[optB88-vdW] AuO4P [I-4]: electron effective mass = 2.83 electron masses
[HSE06 hybrid DFT] BIn2Ir2 [C2/m]: volume = 15.8 Å³ per atom
[r2SCAN meta-GGA] AsIn3NSb [P3m1], +0.5% [1-100] uniaxial strain (remark: doubtful): phonon-limited resistivity at 300 K = 106.4 μΩ cm
[DFT (PBEsol)] CuGeIn2Sr [I4mm]: bulk modulus = 60 GPa